an adatom of Si on free-standing monolayer 1T-PtSe2 by HSE06 (remark: depends on the cell's size; the same atoms are lower as another defect; not checked against measurements) -> binding energy of the free neutral atom to the sheet (positive if bound) 3.41 eV
arsenic ad-atom on a single freestanding sheet of 2H-phase MoS2 by r²SCAN+rVV10 (remark: the same atoms are lower as another defect; not checked against measurements) -> binding energy of the free neutral atom to the sheet (positive if bound) 0.48 eV
Cl adatom adsorbed above the outer Se atomic plane of free-standing monolayer Janus 2H-WSSe by rev-vdW-DF2 (remark: its spin or shape changed in this method; not checked against measurements) -> binding energy of the free neutral atom to the sheet (positive if bound) 1.16 eV